1. baddeleyite-type hafnium dioxide, substitutional Ti impurity at the Hf site complexed with the Li interstitial (Ti_Hf–Li_i), charge -1, spin 1, about C1 symmetry, nucleus: O with 3 Hf at 2.09 to 2.21 Å and 1 Ti at 2.16 Å, 2.16 Å from the atom with the most spin: hybrid DFT (HSE06) ¹⁷O HFC principal value Aii (lowest in magnitude) 1.47 MHz, principal component of A(¹⁷O) with the second-largest magnitude -2.11 MHz, largest-magnitude principal value of the ¹⁷O hyperfine tensor 4.02 MHz, core-polarization contribution to the ¹⁷O isotropic hyperfine coupling constant 0.91 MHz
2. silanol-terminated SiO2 (α-cristobalite, (101) face) with 4.9 single ≡Si–OH sites per nm², O atom (in C4H13N2O3Si; bonded to 2 O) of the adsorbed product of the step O-SiH(NMe2)2* + O3 → O-SiH(NMe2)(NMeCH2-OOOH)* (earlier: SiH(NMe2)3 binds at O-H and loses NMe2 as HNMe2), coverage = 0.61/nm2: r2SCAN+rVV10 (remark: the product may have lower forms) shortest O-O bond distance 1.43 Å, longest O–O bond length 1.45 Å, z − z(top heavy atom of the adsorbate-free surface) 2.1 Å
3. gaseous Cu(thd)2⁺, triplet, cation of: bis(2,2,6,6-tetramethyl-3,5-heptanedionato)copper: B2GP-PLYP-D3(BJ)//ωB97X-D3(BJ) (remark: the singlet is spin-contaminated, so the true gap is probably about twice this; a ground state's spin is unsure) ΔE_elec(singlet − triplet) 0.02 eV
4. Si dangling bond with three N back-bonds where As replaces the Si, near the Si3N4/Al0.25Ga0.75N interface on the polar faces, 5.1 Å into amorphous Si3N4 from interface 2 (N face, (000-1), of Al0.25Ga0.75N): HISS (remark: one site in one model; shallow levels aren't counted) stable charge state q at EF = EV (Al0.25Ga0.75N) 0.00 e, stable charge state for the Fermi level at the Al0.25Ga0.75N conduction band minimum -2 e
5. β-ZrF4(100), ligand transfer F* + CH3COOH → CH3COO* + HF, which hands CH3COO to a top Zr atom (originally bonded to 6 F), 1.54 nm² cell: rev-vdW-DF2//r2SCAN+rVV10 (remark: r2SCAN+rVV10 missed its lab check on barriers; a lower path may exist; the product has a lower form) overall barrier including desorption (largest rise from any state to a later one) 1.86 eV
6. GaAs(110) with one OH on each top Ga and one H on each top As, etch step *Ga + *OH + HCl(g) + H2O(g) → *Ga-Cl + H2O(g) + H2O(g) (HCl turning OH into H2O, with H2O as the proton's relay), 1.35 nm² surface cell: RPBE//r2SCAN+rVV10 (remark: not checked against measurements; a higher saddle may lie on the way; a lower path may exist; the saddle covers only a later part of the step; the saddle may be that of another motion; the surface is metastable, as it has a lower form) reaction barrier with respect to the path's starting point 0.29 eV, apparent activation barrier relative to the separated reactants -0.29 eV
7. MgO in Fm-3m, B on Mg's site next to Na on Mg's site, charge +1, spin 1/2, about C1 symmetry, nucleus: Mg with 6 O at 2.02 to 2.12 Å, 2.11 Å from the atom with the most spin: PBEsol on HSE06 geometries spin density integrated over the atom's Voronoi cell 0.003 electrons
8. Ru-site B in amorphous Ru72B28, sample mean, one value per site: DFT (r2SCAN) (remark: not checked against measurements; a learned potential made the glass; some hops differ from the host atom's; only 2 sites gave a value; sites were chosen for an easy hop of the host's atom) E_bind to an adjacent Ru vacancy (> 0 for attraction) 0.13 eV
9. amorphous SiO2 layer between (001)-oriented TiN electrodes with an additional 1.7 oxygen atoms per square nanometre, O atom (bonded to 1 Si at 1.62 Å, 1 Al at 1.82 Å and 1 Ti at 2.23 Å; bonded to the added Al; 2.2 Å into the amorphous SiO2 from the electrode's outer plane) at Al on N's site (2.0 Å into the amorphous SiO2 from the electrode's outer plane) in a stack: r2SCAN ΔSCF (remark: atoms' shifts narrowly missed their lab check; one small model of the interface; atoms move off their sites; the oxide's binding energies are probably too high) O 1s XPS peak position in binding energy (EF = 0, calibrated to one measured peak) 532.00 eV
10. B4 zinc(II) oxide, substitutional C impurity at the O site (C_O), total spin moment of 2 μB in the 0 charge state and 1 μB in the -1 charge state: HSE06 + one-dimensional multiphonon theory (remark: such values missed their lab check badly, and real capture can be far faster) direct non-radiative multiphonon capture cross-section for electrons at room temperature, defect initially in charge state 0 7.9e-18 cm², direct non-radiative multiphonon capture cross-section for electrons at 150 K, defect initially in charge state 0 6.1e-18 cm², direct non-radiative multiphonon capture cross-section for electrons at 450 K, defect initially in charge state 0 8.5e-18 cm², Cn (300 K, direct multiphonon capture, defect charge q = 0 before capture) 1.9e-10 cm³/s, Eσ for electron capture near 300 K, initial charge state q = 0 0.01 eV
11. hafnon (hafnium orthosilicate), substitutional Ti impurity at the Hf site complexed with a Si monovacancy (Ti_Hf–V_Si), charge -1, spin 1/2, about C2v symmetry, nucleus: Si with 4 O at 1.62 to 1.64 Å, 3.36 Å from the atom with the most spin, mean of 2 alike: r2SCAN on HSE06 geometries (remark: the isotropic part lacks core polarization) isotropic hyperfine constant a(²⁹Si) 0.28 MHz, ²⁹Si anisotropic hyperfine parameter b (with A∥ = a + 2b) -0.38 MHz
12. gaseous CF2Cl2, name: dichlorodifluoromethane: G0W0@ωB97X-D3(BJ)//ωB97X-D3(BJ) binding energy of occupied level 7 counted down from the HOMO, degenerate levels counted once 16.4 eV, binding energy of occupied level 8 counted down from the HOMO, degenerate levels counted once 17.0 eV, binding energy of occupied level 9 counted down from the HOMO, degenerate levels counted once 19.4 eV
13. elementary step SiIOCH3(ad) → CH3O(ad) + SiI(ad) on HfSi(210) terminated by Si atoms (axis order b < c < a): harmonic transition-state theory on rev-vdW-DF2 (remark: this method missed its lab check on barriers) decadic logarithm of the forward rate coefficient in s⁻¹ at 200 °C 7.7, decadic logarithm of the forward rate coefficient in s⁻¹ at 300 °C 8.7, decadic logarithm of the forward rate coefficient in s⁻¹ at 400 °C 9.4, lg(k_rev/s⁻¹) at 300 °C, site-normalised, unit coverages 8.3
14. the aqueous cleavage of the Ga-O bond of Ga(OH)2(H2O)-OZn(OH)(H2O)2 (a cluster model of an oxide of In, Ga, Zn or Sn, such as IGZO or ITO) by HF with H3O⁺, 3 further explicit waters, etchant at 1 mol/L, its parts already together, a path on which the metal first binds the new group: PBE0-D3(BJ)/SMD//B3LYP-D4 (remark: this method missed its lab check; includes the metal's uptake of water; the metal may hold too few waters; forms with a further bridge, which can be much lower, were left out) ΔG of TS1 for Ga-F bond formation at 25 °C with respect to the separate reactants -39.1 kJ mol⁻¹, Gibbs energy change from the separated reactants to transition state 2 (Ga–O bond scission accompanied by 2 hydrogen transfers) at 25 °C -38.2 kJ mol⁻¹
15. AlHBr2 adsorbed on Al-terminated D023-ZrAl3(110): detailed balance with unit sticking on rev-vdW-DF2 (remark: this method missed its lab check on binding energies) base-10 logarithm of the desorption rate constant in s⁻¹ at 200 °C -7.0, base-10 logarithm of the desorption rate constant in s⁻¹ at 300 °C -2.8, base-10 logarithm of the desorption rate constant in s⁻¹ at 400 °C 0.1
16. deposition of solid Mo from gaseous Mo(C6H6)2 and N2H4 by Mo(C6H6)2 + 18 N2H4 → Mo + 12 HCN + 24 NH3, with all other species gaseous: ωB97M-V with measured sublimation enthalpies (remark: this method missed its lab check) enthalpy change of the reaction at 298 K -14.93 eV
17. F/Si(100) at a coverage of 13.5 atoms/nm² (starting from the clean p(2×2) buckled-dimer surface), one impact of a neutral 75 eV Ar atom, normal incidence at 0 K, aimed 0.1 Å off the highest Si, the path missing an F 0.8 Å above the top by 1.30 Å and a second F 0.6 Å above the top by 1.50 Å: PBEsol molecular dynamics (remark: not checked against measurements; one trajectory, not a mean) number of the slab's bonds left broken between the atoms that remain, after relaxing 5, number of new bonds in the slab between the atoms that remain, after relaxing 8
18. F-43m ZnSe containing 6.9×10²⁰ cm⁻³ of Al_Zn defects (3.12% of Zn sites), neutral dopants in a periodic supercell, undoped r2SCAN lattice parameters, without SOC: HSE06 on r2SCAN geometries (remark: not checked against measurements; the sampled k-points may miss some valleys) EF − EC 1.201 eV
19. gas-phase dissociation InCl2(hfac) → InCl(hfac) + Cl, hfac: hexafluoroacetylacetonato: B2GP-PLYP-D3(BJ)//ωB97X-D3(BJ) (remark: not checked against measurements) bond cleavage energy at 0 K 3.82 eV
20. amorphous Si2N2O, reaction Si-N + H2S → Si-SH + H-N of one molecule with one Si-N bond, at one 1.75 Å bond picked as typical, with the attacked Si bonded to 1 O and 3 N, and the leaving N to 3 Si at angles of 87° and 134° to the bond: r2SCAN+rVV10 (remark: this method missed its lab check on reaction energies; a learned potential made the glass; the attacked bond doesn't fully break) net reaction energy E_rxn (reference: molecule in vacuum and empty glass matrix, negative values favorable) 2.68 eV
21. GaP (F-43m) with 6.25% of the P atoms replaced by Si (1.5×10²¹ cm⁻³), periodic charge-neutral doping, pristine r2SCAN lattice constants: DFT (r2SCAN) (remark: not checked against measurements) average relative lattice constant change expected on relaxing the supercell 0.172 %, (Δa/a)/N_dopant 1.11 Å3, calculated lattice-strain contribution to the doping-induced band gap change 0.009 eV
22. amorphous In-Ga-Zn-O (In:Ga:Zn = 3:2:1), Ga atom (bonded to 4 O; 3.07 Å from the defect) at an O vacancy holding one H (charge +1; as H on metal; the missing O was bonded to 2 In and 1 Ga; nearest metals In at 1.9 Å, In at 2.1 Å, Ga at 2.7 Å, Ga at 3.1 Å and Ga at 3.4 Å): LAK on r2SCAN geometries (remark: such values missed their lab check; a learned potential made the glass) C_Q (e²qQ/h) of ⁷¹Ga -21.4 MHz
23. gaseous SnH(NH2), name: amidohydridotin: binary-encounter-Bethe (BEB) theory on G0W0 levels//ωB97X-D3(BJ) (remark: not checked against measurements) total cross section for ionization by electron impact at 10 eV 0.370 Å², total cross section for ionization by electron impact at 12 eV 1.21 Å², total cross section for ionization by electron impact at 15 eV 2.54 Å², total cross section for ionization by electron impact at 20 eV 4.45 Å², total cross section for ionization by electron impact at 30 eV 6.66 Å², total cross section for ionization by electron impact at 50 eV 7.96 Å²
24. Ni in place of Si at the coincident-lattice interface between the Si-terminated (111) face of NiSi2 and the O-terminated (0001) face of α-quartz SiO2, substituting for Si 2.2 Å from the interface plane, one antisite atom per 0.88 nm², matched at 7:4 surface cells, rotated by 19.1°, SiO2 strained by 2.4% and 2.4%: DFT (r2SCAN) (remark: not checked against measurements; an idealized interface, with no sites tried inside the SiO2; the partner has distorted) segregation energy relative to a substitutional site in bulk NiSi2 (negative = favorable segregation) 1.25 eV